{"formula": "manganese aluminum silicide (MnAlSi)", "sg": "No. 62", "case": "(010) slab, t_film = 4.5 Å", "xc": "DFT-PBEsol", "remark": "doubtful", "magnetic moment [μB per atom]": 0.49}